When LiNaPb2Br5Cl in P1 is calculated with HSE06 hybrid DFT, the energy of mixing ΔE_mix (reference states: LiNaPb2Cl6 and LiNaPb2Br6, both in space group R3) is 0.632 meV per atom.